Calculated properties

[LDA] In2NP in P-3m1 (remark: doubtful: it includes the strain energy of another functional's geometry): ΔH_f = 0.29 eV atom⁻¹
[PBEsol] SrMgSe2 in R-3m, -2.25% biaxial strain in the (0001) plane: static ε_r = 13.3
[PBE] In3AlN4 in P3m1: elastic stiffness constant C33 = 255.9 GPa, elastic stiffness constant C44 = 51.91 GPa, Poisson's ratio (Voigt–Reuss–Hill average) = 0.305, hardness (Vickers, empirical estimate) = 9.082 GPa, polycrystalline longitudinal sound velocity = 5.958 km s⁻¹, transverse wave speed c_T in a polycrystalline solid = 3.155 km s⁻¹
[PBEsol+D3(BJ)] zincblende GaSb (remark: doubtful: so small a gap may close between the k-points): computed electronic band gap = 0.02 eV [lab value: band gap 0.73 eV (298 K)]
[PBEsol] NaInS2 in Pna21: ΔH_f = -0.87 eV atom⁻¹
[PBE] LaLuAl2O6 in P4/mmm, at 3 GPa: computed electronic band gap = 3.29 eV
[PBE+D3(BJ)] GeHg2SnO5 in P3m1, at 4.5 GPa: D(E) averaged from about 0.2 eV below to about 0.2 eV above E_F = 0.191 states/eV per atom
[PBE0] Cu3VSeS3 in R3m, +0.75% biaxial strain in the (0001) plane: computed electronic band gap = 2.78 eV